First-principles data

compound & space group & theory & remark & result \\
\hline
Li2ThCl8 & C2/m & hybrid DFT (HSE06) & - & theoretical monolayer bandgap E_g 4.17 eV \\
potassium phthalimide & P2_1/c & hybrid DFT (HSE06) & - & theoretical monolayer bandgap E_g 3.88 eV \\
PtVS4 & P1 & hybrid DFT (HSE06) & - & theoretical monolayer bandgap E_g 1.50 eV \\
ZrTeS & C2/m & hybrid DFT (HSE06) & - & theoretical monolayer bandgap E_g 0.40 eV \\
C4H3Cl4O4Rb & P-1 & hybrid DFT (HSE06) & - & theoretical monolayer bandgap E_g 5.95 eV \\
CmHAt2 & P6_3/mmc & hybrid DFT (HSE06) & - & theoretical monolayer bandgap E_g 3.60 eV \\
Ag2CdP2S6 & C2/c & hybrid DFT (HSE06) & - & theoretical monolayer bandgap E_g 3.15 eV \\
ScUS4 & C2/m & hybrid DFT (HSE06) & - & theoretical monolayer bandgap E_g 2.21 eV \\
CuP15 & P-1 & hybrid DFT (HSE06) & - & theoretical monolayer bandgap E_g 2.15 eV \\
IrF3 & C2/m & hybrid DFT (HSE06) & - & theoretical monolayer bandgap E_g 4.02 eV \\
SrAsSe2F & P4/nmm & hybrid DFT (HSE06) & - & theoretical monolayer bandgap E_g 0.41 eV \\
MoO2F2 & Pmc21 & hybrid DFT (HSE06) & The exfoliation energy lies outside the usual range, so it may be wrong & theoretical monolayer bandgap E_g 4.02 eV \\
KTaOBr4 & C2 & hybrid DFT (HSE06) & - & theoretical monolayer bandgap E_g 3.25 eV \\
YBrF2 & R-3m & hybrid DFT (HSE06) & - & theoretical monolayer bandgap E_g 6.27 eV \\
CaAu2GeS4 & I222 & hybrid DFT (HSE06) & - & theoretical monolayer bandgap E_g 3.02 eV \\
NaH2Cl & Cmcm & hybrid DFT (HSE06) & - & theoretical monolayer bandgap E_g 7.35 eV \\
Cu2HfSe3 & P21/m & hybrid DFT (HSE06) & - & theoretical monolayer bandgap E_g 1.16 eV \\
Mg2P2Se6 & R-3 & r²SCAN+rVV10 & - & theoretical monolayer bandgap E_g 2.46 eV \\
CaAgTeBr & R-3m & hybrid DFT (HSE06) & - & theoretical monolayer bandgap E_g 2.73 eV \\
C12H8FeN4S2 & C2/c & hybrid DFT (HSE06) & - & theoretical monolayer bandgap E_g 2.30 eV \\
MnZrS4 & P2/m & hybrid DFT (HSE06) & - & theoretical monolayer bandgap E_g 0.84 eV \\
HfVS4 & C2/m & r²SCAN+rVV10 & - & theoretical monolayer bandgap E_g 0.00 eV \\
zirconium trichloride & C2/m & hybrid DFT (HSE06) & - & theoretical monolayer bandgap E_g 1.36 eV \\
SrSnO2 & Pmmn & r²SCAN+rVV10 & - & theoretical monolayer bandgap E_g 1.17 eV; theoretical minimum direct band gap of the monolayer 1.18 eV; theoretical single-layer band gap including spin-orbit interaction 1.17 eV \\
Pd4Te3Br4 & P-1 & hybrid DFT (HSE06) & - & theoretical monolayer bandgap E_g 1.53 eV \\
Ta2VSe2S4 & Cm & hybrid DFT (HSE06) & - & theoretical monolayer bandgap E_g 1.04 eV \\
zinc dicyanamide & Pnma & hybrid DFT (HSE06) & - & theoretical monolayer bandgap E_g 6.27 eV \\
AgIrBr4 & C2/m & hybrid DFT (HSE06) & - & theoretical monolayer bandgap E_g 1.87 eV \\
Cr2Ta2O11 & R-3m & hybrid DFT (HSE06) & - & theoretical monolayer bandgap E_g 3.22 eV \\
Mn3PtO8 & R-3m & hybrid DFT (HSE06) & - & theoretical monolayer bandgap E_g 3.04 eV \\
molybdenum ditelluride & P-6m2 & hybrid DFT (HSE06) & - & theoretical monolayer bandgap E_g 1.52 eV \\
CuAsS2 & Pnma & hybrid DFT (HSE06) & - & theoretical monolayer bandgap E_g 0.96 eV \\